First-principles data

Fr2HgPoS (space group P21/m, #11)
functional: r2SCAN+rVV10
Vzz(Hg): 55.0 ×10²¹ V/m²
EFG asymmetry parameter η at the Hg site: 0.57
size of the Hg NMR quadrupolar coupling CQ: 515 MHz
Hg NQR frequency ν_NQR (highest line): 271 MHz

LiTa3Ir4Sb4 (space group I-42m, #121)
functional: r2SCAN
Vzz(Ir): -3.45 ×10²¹ V/m²
EFG asymmetry parameter η at the Ir site: 0.84

Ag2HgGeS4 (space group I-42m, #121)
functional: r2SCAN
Vzz(Hg): 16.1 ×10²¹ V/m²
EFG asymmetry parameter η at the Hg site: 0.00
size of the Hg NMR quadrupolar coupling CQ: 151 MHz
Hg NQR frequency ν_NQR (highest line): 75.5 MHz

OsCl2F2 (space group Cmmm, #65)
functional: r2SCAN+rVV10
Vzz(Os): 5.32 ×10²¹ V/m²
EFG asymmetry parameter η at the Os site: 0.74
size of the Os NMR quadrupolar coupling CQ: 111 MHz
Os NQR frequency ν_NQR (highest line): 60.1 MHz

Ca2PtGa6 (space group P-3m1, #164)
functional: r2SCAN
Vzz(Pt): -8.77 ×10²¹ V/m²
EFG asymmetry parameter η at the Pt site: 0.00

Ir3Ga2B (space group Pmm2)
functional: r2SCAN
Vzz(B): -0.37 ×10²¹ V/m²
EFG asymmetry parameter η at the B site: 0.88

Pd5PtZn6 (space group Immm, #71)
functional: r2SCAN
Vzz(Pt): -6.96 ×10²¹ V/m²
EFG asymmetry parameter η at the Pt site: 0.06

C13H12HgN8 (space group P-1, #2)
functional: r2SCAN+rVV10
Vzz(Hg): -36.0 ×10²¹ V/m²
EFG asymmetry parameter η at the Hg site: 0.55
size of the Hg NMR quadrupolar coupling CQ: 337 MHz
Hg NQR frequency ν_NQR (highest line): 177 MHz

ZrIr (space group Cmcm)
functional: r2SCAN
Vzz(Ir): 10.0 ×10²¹ V/m²
EFG asymmetry parameter η at the Ir site: 0.62

SrCaCuAu (space group Amm2, #38)
functional: r2SCAN
Vzz(Au): 20.9 ×10²¹ V/m²
EFG asymmetry parameter η at the Au site: 0.06
size of the Au NMR quadrupolar coupling CQ: 276 MHz
Au NQR frequency ν_NQR (highest line): 138 MHz

Ti3TaIr2 (space group P4/mmm)
functional: r2SCAN
Vzz(Ir): -18.9 ×10²¹ V/m²
EFG asymmetry parameter η at the Ir site: 0.00

CaHgCl2 (space group R-3m, #166)
functional: r2SCAN+rVV10
Vzz(Hg): 1.71 ×10²¹ V/m²
EFG asymmetry parameter η at the Hg site: 0.00

MgZrIr (space group Pnma, #62)
functional: r2SCAN
Vzz(Ir): 15.3 ×10²¹ V/m²
EFG asymmetry parameter η at the Ir site: 0.90
size of the Ir NMR quadrupolar coupling CQ: 302 MHz
Ir NQR frequency ν_NQR (highest line): 170 MHz

Sr2Pt3AuBi4 (space group P-4m2, #115)
functional: r2SCAN+rVV10
Vzz(Au): -5.41 ×10²¹ V/m²
EFG asymmetry parameter η at the Au site: 0.00

Pd3Au4Zn2 (space group Immm, #71)
functional: r2SCAN
Vzz(Au): -5.59 ×10²¹ V/m²
EFG asymmetry parameter η at the Au site: 0.76
size of the Au NMR quadrupolar coupling CQ: 73.9 MHz
Au NQR frequency ν_NQR (highest line): 40.4 MHz

Y3MgCuAu2In2 (space group Amm2, #38)
functional: r2SCAN
Vzz(Au): 20.4 ×10²¹ V/m²
EFG asymmetry parameter η at the Au site: 0.53
size of the Au NMR quadrupolar coupling CQ: 269 MHz
Au NQR frequency ν_NQR (highest line): 141 MHz

CsYHgSe3 (space group Cmcm)
functional: r2SCAN+rVV10
Vzz(Hg): -18.7 ×10²¹ V/m²
EFG asymmetry parameter η at the Hg site: 0.30
size of the Hg NMR quadrupolar coupling CQ: 175 MHz
Hg NQR frequency ν_NQR (highest line): 88.9 MHz

La2Pt3AuSn4 (space group P-4m2)
functional: r2SCAN
Vzz(Au): -9.44 ×10²¹ V/m²
EFG asymmetry parameter η at the Au site: 0.00

Na3Pd3IrO8 (space group C2/m, #12)
functional: r2SCAN
Vzz(Ir): 42.5 ×10²¹ V/m²
EFG asymmetry parameter η at the Ir site: 0.28
size of the Ir NMR quadrupolar coupling CQ: 838 MHz
Ir NQR frequency ν_NQR (highest line): 425 MHz

Mg4IrAg (space group C2/m)
functional: r2SCAN
Vzz(Ir): 11.0 ×10²¹ V/m²
EFG asymmetry parameter η at the Ir site: 0.69
size of the Ir NMR quadrupolar coupling CQ: 217 MHz
Ir NQR frequency ν_NQR (highest line): 117 MHz

LaAu2Sn2 (space group I4/mmm, #139)
functional: r2SCAN
Vzz(Au): -17.8 ×10²¹ V/m²
EFG asymmetry parameter η at the Au site: 0.00

ScAu6Zn8 (space group R-3, #148)
functional: r2SCAN
Vzz(Au): -14.1 ×10²¹ V/m²
EFG asymmetry parameter η at the Au site: 0.48

Rb3Na2IrO6 (space group C2/m, #12)
functional: r2SCAN
Vzz(Ir): -6.38 ×10²¹ V/m²
EFG asymmetry parameter η at the Ir site: 0.61

Ag2HgIrF8 (space group P2/m, #10)
functional: r2SCAN
Vzz(Ir): -41.0 ×10²¹ V/m²
EFG asymmetry parameter η at the Ir site: 0.28
size of the Ir NMR quadrupolar coupling CQ: 808 MHz
Ir NQR frequency ν_NQR (highest line): 409 MHz

La3PtGa3 (space group C2/m, #12)
functional: r2SCAN
Vzz(Pt): 19.0 ×10²¹ V/m²
EFG asymmetry parameter η at the Pt site: 0.30

Sc4CN (space group C2/m, #12)
functional: r2SCAN
Vzz(C): 0.80 ×10²¹ V/m²
EFG asymmetry parameter η at the C site: 0.19
Vzz(N): 0.83 ×10²¹ V/m²
EFG asymmetry parameter η at the N site: 0.64
size of the N NMR quadrupolar coupling CQ: 0.409 MHz
N NQR frequency ν_NQR (highest line): 0.372 MHz

LaYAu2Bi4 (space group P4mm, #99)
functional: r2SCAN+rVV10
Vzz(Au): -4.16 ×10²¹ V/m²
EFG asymmetry parameter η at the Au site: 0.43
size of the Au NMR quadrupolar coupling CQ: 55.1 MHz
Au NQR frequency ν_NQR (highest line): 28.4 MHz

ScPt2Au (space group P4/mmm)
functional: r2SCAN
Vzz(Pt): -11.5 ×10²¹ V/m²
EFG asymmetry parameter η at the Pt site: 0.89

SrPdPtSn (space group R3m, #160)
functional: r2SCAN
Vzz(Pt): 24.3 ×10²¹ V/m²
EFG asymmetry parameter η at the Pt site: 0.00

Ni2RuIr2 (space group Immm, #71)
functional: r2SCAN
Vzz(Ir): -6.27 ×10²¹ V/m²
EFG asymmetry parameter η at the Ir site: 0.91
size of the Ir NMR quadrupolar coupling CQ: 124 MHz
Ir NQR frequency ν_NQR (highest line): 69.9 MHz

MoNiRhPt (space group I-4m2, #119)
functional: r2SCAN
Vzz(Rh): 0.51 ×10²¹ V/m²
Vzz(Pt): 1.06 ×10²¹ V/m²
EFG asymmetry parameter η at the Pt site: 0.00

HfTiNbAu (space group P4mm, #99)
functional: r2SCAN
Vzz(Au): -28.3 ×10²¹ V/m²
EFG asymmetry parameter η at the Au site: 0.00
size of the Au NMR quadrupolar coupling CQ: 374 MHz
Au NQR frequency ν_NQR (highest line): 187 MHz